1. interstitial molecular O2 in amorphous indium zinc oxide (In:Zn = 2:1), at a site beside a void where it rests at charge 0 as a triplet O2 molecule, with O bonded to Zn at 2.18 Å, In at 2.62 Å, and O bonded to In at 2.59 Å: r2SCAN (remark: a learned potential made the glass; not checked against measurements, and a related check on crystals missed; one site in one model; includes a lasting rearrangement of the glass; in a larger cell the conduction band may take its electrons) effective correlation energy U 0.71 eV
2. fragmentation pathway [GeBr4]⁺ → GeBr3 + [Br]⁺ (gas phase): ωB97M-V//ωB97X-D3(BJ) (remark: not checked against measurements) dissociation energy at 0 K 4.40 eV
3. iridium(IV) oxide (P42/mnm, tetragonal), Cu_{i} defect: RPBE on r2SCAN geometries (remark: not checked against measurements; a structure wasn't relaxed in its final electronic state) solution energy (against bulk Cu) 3.09 eV
4. CH3NH2/Mo(111): detailed balance with unit sticking on RPBE//rev-vdW-DF2 (remark: the same calculation in rev-vdW-DF2 missed its lab check on binding energies) log10 of the desorption rate constant in s⁻¹ (200 °C) 9.1, log10 of the desorption rate constant in s⁻¹ (300 °C) 10.3, log10 of the desorption rate constant in s⁻¹ (400 °C) 11.0
5. CCHCHCHC/Ru(0001): rev-vdW-DF2 shortest bond from adsorbate C to surface Ru 1.99 Å, longest C-C bond length within the adsorbate 1.43 Å, C-H bond length within the adsorbate 1.09 Å
6. molybdenum mononitride (Pnma, orthorhombic), Co_{Mo} defect, rich limits from the elemental reference phases or the onset of spontaneous vacancy formation, neglecting secondary compound phases: RPBE on r2SCAN geometries (remark: not checked against measurements; the perfect host can distort, which makes this less sure) solution energy (Mo-rich, Co from bulk Co) 1.36 eV, solution energy (N-rich, Co from bulk Co) 0.92 eV
7. neutral Sb atom interacting with a neutral Lu atom in vacuum, head-on approach along the lowest potential curve found, at the stated c.m. energy: scalar-relativistic PBE0 (remark: not checked against measurements) distance of closest approach (at 1000 eV) 0.734 Å, distance of closest approach (at 3000 eV) 0.541 Å
8. an O vacancy near the interface of amorphous Al2O3 on amorphous InGaZnO4, 1.2 Å into the amorphous Al2O3 from interface 1: HSE06 (remark: one site in one model; shallow levels aren't counted; includes a wider rearrangement of the stack; a lower structure may be missing) stable charge across the gap of amorphous InGaZnO4 2 e